Simulation summary

Ag2CdS2 (space group P21/c) by SOGGA (remark: doubtful: the gap is so narrow that the bands may be inverted) -> direction-averaged hole mass m_h (harmonic mean) 1.039 mₑ
K2Al2Se3S (space group Pm) by mBEEF -> direction-averaged hole mass m_h (harmonic mean) 2.165 mₑ, median energy of optical excitations 7.196 eV
Zr3GeO8 (space group I-42m), at 3 GPa by GLLB-SC (remark: doubtful) -> direction-averaged hole mass m_h (harmonic mean) 2.356 mₑ
Sr2Ca2SiGe (space group Imma), +3% biaxial strain in the (001) plane, other dimensions held by WC -> direction-averaged hole mass m_h (harmonic mean) 0.452 mₑ
CsCuSe (space group P63/mmc) by TASK -> direction-averaged hole mass m_h (harmonic mean) 0.325 mₑ
Mg2Cd2S2SeTe (space group Amm2) by mBJ -> direction-averaged hole mass m_h (harmonic mean) 0.613 mₑ
SrBi2SnO6 (space group R3), -2.4% biaxial strain in the (10-10) plane by LAK (remark: doubtful) -> direction-averaged hole mass m_h (harmonic mean) 2.291 mₑ
Ba2Zn2PSbO (space group Cm), on the lattice of Ba2Zn2PAsO by PBEsol (remark: doubtful: the gap is so narrow that the bands may be inverted) -> direction-averaged hole mass m_h (harmonic mean) 0.201 mₑ
Ag2TeBr6 (space group R-3) by TM (remark: doubtful) -> direction-averaged hole mass m_h (harmonic mean) 1.111 mₑ
CdBe2HgSe4 (space group I-42m) by PBEsol -> direction-averaged hole mass m_h (harmonic mean) 0.224 mₑ
BaSr2AlO4F (space group I4/mcm) by PBEsol -> direction-averaged hole mass m_h (harmonic mean) 1.857 mₑ
H8N2ClF (space group F-43m), at 5 GPa by BEEF-vdW -> direction-averaged hole mass m_h (harmonic mean) 1.900 mₑ
beta-germanium(IV) nitride by PBEsol (remark: doubtful: two programs disagree under PBEsol) -> direction-averaged hole mass m_h (harmonic mean) 5.619 mₑ
moganite (SiO2) (space group C2/c), +3% uniaxial strain along [100] by GLLB-SC (remark: doubtful) -> direction-averaged hole mass m_h (harmonic mean) 3.905 mₑ
ferroelectric lithium tantalate, +1.12% shear strain between [0001] and [11-20] by HSE06 (remark: doubtful) -> direction-averaged hole mass m_h (harmonic mean) 2.267 mₑ
zircon-type LuVO4 (space group I41/amd), -3% biaxial strain in the (001) plane by PBEsol (remark: doubtful) -> direction-averaged hole mass m_h (harmonic mean) 6.608 mₑ
Pb5MgSeTe5 (space group P3m1) by LAK -> direction-averaged hole mass m_h (harmonic mean) 0.150 mₑ
CaO6Br2 (space group C2/c) by TPSS -> direction-averaged hole mass m_h (harmonic mean) 2.003 mₑ
C6H3Cl2NO2 (space group P21/m), at 6 GPa by AM05 (remark: doubtful) -> direction-averaged hole mass m_h (harmonic mean) 3.717 mₑ
Mg5TeSe4 (space group Immm), +2% biaxial strain in the (100) plane, other dimensions held by mTASK -> direction-averaged hole mass m_h (harmonic mean) 0.467 mₑ
cesium tetrafluoromanganate(II) (space group I4/mmm) by LMBJ (remark: not the ground state) -> direction-averaged hole mass m_h (harmonic mean) 1.681 mₑ, maximum site-projected spin moment 4.648 μB
cubic cesium silver bismuth chloride by SCAN+rVV10 -> direction-averaged hole mass m_h (harmonic mean) 0.455 mₑ
Fr4Mg2Se3O (space group Cm) by PBEsol -> direction-averaged hole mass m_h (harmonic mean) 1.807 mₑ
RaSrBiSbO6 (space group F-43m) by MS-PBEl -> direction-averaged hole mass m_h (harmonic mean) 0.618 mₑ